DFT results

ScTeCl, sheet by DFT (PBEsol) (remark: doubtful) -> conduction band minimum below the vacuum level 3.81 eV
InGaSe2, isolated sheet, strained +1% along both in-plane axes by PBE+D3(BJ) -> conduction band minimum below the vacuum level 3.97 eV
Al2SeS, isolated sheet by WC -> conduction band minimum below the vacuum level 4.08 eV
HfSnS2Se2, isolated sheet by hybrid DFT (HSE06) (remark: doubtful) -> conduction band minimum below the vacuum level 6.11 eV
WS2, sheet by DFT (r2SCAN) -> conduction band minimum below the vacuum level 4.03 eV
aluminium antimonide, isolated sheet by HSE06@PBE -> conduction band minimum below the vacuum level 4.06 eV
WMoO6, isolated sheet, strained -3% along both in-plane axes by hybrid DFT (HSE06) (remark: doubtful) -> conduction band minimum below the vacuum level 7.84 eV
Ga4TeSe2S, isolated sheet by DFT-LDA (remark: doubtful) -> conduction band minimum below the vacuum level 4.19 eV
Hf2S2SeTe, isolated sheet, strained +1.2% along both in-plane axes by DFT (PBE) -> conduction band minimum below the vacuum level 4.82 eV
TiSnS4, isolated sheet, strained +1% along both in-plane axes by DFT (PBEsol) -> conduction band minimum below the vacuum level 6.65 eV
SnGeO4, isolated sheet, uniaxial Δa/a0 = -1.6%, with a the shortest lattice vector by rSCAN -> conduction band minimum below the vacuum level 5.32 eV
BiSbTe3, isolated sheet by RPBE (remark: doubtful) -> conduction band minimum below the vacuum level 4.37 eV
Sc2BiSbSe4Te2, isolated sheet, strained -2% along both in-plane axes by DFT (r2SCAN) (remark: doubtful) -> conduction band minimum below the vacuum level 3.16 eV
CdBr2, sheet by HSE06@PBE -> conduction band minimum below the vacuum level 3.64 eV
InGaS2, isolated sheet by DFT (r2SCAN) (remark: doubtful) -> conduction band minimum below the vacuum level 4.41 eV
SnPtS3Se, isolated sheet, +6% uniaxial strain along the shortest lattice vector, other dimensions fixed by DFT (PBEsol) (remark: doubtful) -> conduction band minimum below the vacuum level 5.13 eV
TlGaS2, sheet, on the lattice of TlGaSe2 by PBEsol+D3(BJ) (remark: doubtful) -> conduction band minimum below the vacuum level 5.15 eV
GeBi2Te4, isolated sheet, -1.6% in-plane uniaxial strain perpendicular to the shortest lattice vector by PW91 -> conduction band minimum below the vacuum level 3.94 eV
copper monobromide, isolated sheet, fixed CuI cell by hybrid DFT (HSE06) -> conduction band minimum below the vacuum level 3.17 eV
ZrHf3S8, isolated sheet, fixed ZrPb3S8 cell by hybrid DFT (HSE06) -> conduction band minimum below the vacuum level 4.78 eV
molybdenum(IV) telluride, isolated sheet, uniaxial Δa/a0 = +2.4%, with a the shortest lattice vector by PBE0@PBE -> conduction band minimum below the vacuum level 3.06 eV
Bi2InSbS6, isolated sheet by DFT (PBE) (remark: doubtful) -> conduction band minimum below the vacuum level 4.85 eV
GeBiSbS4, sheet, +0.5% biaxial strain in its plane by r²SCAN+rVV10 (remark: doubtful) -> conduction band minimum below the vacuum level 5.00 eV
ScInNb2S4Se4, isolated sheet, strained +4% along both in-plane axes by rVV10 (remark: doubtful) -> conduction band minimum below the vacuum level 5.55 eV
LiO4Br, sheet by DFT (PBE) -> conduction band minimum below the vacuum level 5.11 eV
Ga3Te2Se, sheet, +4.5% biaxial strain in its plane by RPBE (remark: doubtful) -> conduction band minimum below the vacuum level 4.15 eV
GeSSe, isolated sheet, strained +1% along both in-plane axes by HSE06+D3(BJ) (remark: doubtful) -> conduction band minimum below the vacuum level 5.73 eV
ZrSSe, sheet by MS2 (remark: doubtful) -> conduction band minimum below the vacuum level 5.09 eV
AlIn4GaTe3Se3, isolated sheet, strained +1.5% along both in-plane axes by rSCAN (remark: doubtful) -> conduction band minimum below the vacuum level 4.09 eV
SnSSe, isolated sheet by HSEsol -> conduction band minimum below the vacuum level 5.08 eV
YInTe2Cl2, sheet by hybrid DFT (HSE06) (remark: doubtful) -> conduction band minimum below the vacuum level 3.55 eV
ZnSnBr6, isolated sheet, strained +4% along both in-plane axes by DFT (r2SCAN) -> conduction band minimum below the vacuum level 5.17 eV